Calculated properties

## BaScAuSe3 (space group P2_1/m)
HISS results
calculated direct gap E_g,dir: 1.336 eV

## Ba2CaUO6 (space group P2_1/c)
HSE06 results
calculated direct gap E_g,dir: 4.229 eV

## ordered Ga0.2Al0.8N (001) surface (space group Immm), 21.7 Å thick
HISS results
calculated direct gap E_g,dir: 2.958 eV

## Ga4NPAs2 (100) surface (space group I-42m), 5.3 Å thick
HSE06 results
calculated direct gap E_g,dir: 0.901 eV

## SrSn2As2 (11-20) surface (space group R-3m), 8.4 Å thick
HISS+SOC results
calculated direct gap E_g,dir: 0.652 eV

## lutetium oxyselenide (Lu2O2Se) (space group P-3m1), (11-20) surface plane, 7.4 Å thick
HSE12 results
calculated direct gap E_g,dir: 3.228 eV

## Sn2TeS6 (space group P-31m)
HSE06+D3 results
calculated direct gap E_g,dir: 2.081 eV

## LiBiF4 (space group I41/a), (101) surface, 9.6 Å film
HSE06 results
calculated direct gap E_g,dir: 6.369 eV

## ordered InP0.25As0.75 (space group Pmn2_1)
HISS results
calculated direct gap E_g,dir: 0.903 eV

## rubidium metaphosphate (RbPO3) (space group P2_1/c), (001) surface plane, 12.0 Å thick
TASK results
remark: doubtful: the result may have an error that comes from the set-up or the analysis
calculated direct gap E_g,dir: 6.473 eV

## InGa4As4Sb (space group Imm2)
r²SCAN results
calculated direct gap E_g,dir: 0.297 eV

## CuAsSe2 (space group Pna21)
HSE06 results
calculated direct gap E_g,dir: 0.835 eV

## cobalt(III) chloride (CoCl3) (space group P-31m), ultrathin sheet, 4-layer slab
rVV10 results
calculated direct gap E_g,dir: 1.010 eV

## hexagonal lanthanum oxide
r²SCAN results
calculated direct gap E_g,dir: 4.363 eV
observed: La2O3 (C-form, Ia-3): optical gap = 5.6 eV (film, onset of strong absorption, UV absorption edge)

## Ca2Cu2AsSb (space group P-6m2), (11-20) surface, 8.6 Å film
HSE06 results
calculated direct gap E_g,dir: 1.242 eV

## Zr2TiSn2Se10 (space group C2/m), ultrathin sheet, 2-layer slab
r²SCAN+D3(BJ) results
calculated direct gap E_g,dir: 0.595 eV